First-principles data

Formula & Symmetry & System & Method & Formation energy per atom [eV/atom] \\
\hline
Hf2Zr6C5O4 & C2/m, monoclinic & - & DFT (r2SCAN) & -1.95 \\
Zn16TiSi15N32 & P1, triclinic & - & r2SCANh & -0.99 \\
Os2As2TeSe & P21 & - & r2SCAN+rVV10 & -0.29 \\
CsMgScSe2S & Cmcm, orthorhombic & - & r2SCAN+rVV10 & -1.79 \\
HfPt6Ag & P4/mmm, tetragonal & - & DFT (r2SCAN) & -0.60 \\
Cd11Zn4InPTe15 & Cm, monoclinic & - & HSEsol & -0.51 \\
Fe2PtB & Cmcm, orthorhombic & - & DFT (r2SCAN) & -0.23 \\
Li18Cd11Sn9AsHS39 & P1, triclinic & - & DFT (r2SCAN) & -0.94 \\
Cs2SrF4 & Cmce & - & r2SCAN+rVV10 & -3.48 \\
Ta4Ni48Ge12C & P4mm, tetragonal & spin-paired calculation & DFT (r2SCAN) & -0.23 \\
YCu2O4 & C2/c, monoclinic & - & r2SCAN+U+rVV10 & -1.95 \\
Cu8Ni4Fe3AlS16 & P-4 & - & DFT (r2SCAN) & -0.50 \\